Computed values

* MoIr (P-3m1, No. 164): RPBE D(E) averaged from about 0.2 eV below to about 0.2 eV above E_F 1.000 states/eV per atom
* ScTaO2 (Pnnm, No. 58), +0.5% biaxial strain in the (100) plane: DFT (PBE) D(E) averaged from about 0.2 eV below to about 0.2 eV above E_F 0.300 states/eV per atom
* Na3SbAs2Cl2 (Fmm2, No. 42), at 6 GPa: WC (remark: doubtful) D(E) averaged from about 0.2 eV below to about 0.2 eV above E_F 0.326 states/eV per atom
* NiSi2 (Fm-3m, No. 225): DFT (PBE) D(E) averaged from about 0.2 eV below to about 0.2 eV above E_F 0.303 states/eV per atom, ⟨v_F⟩ 6.962 10⁵ m/s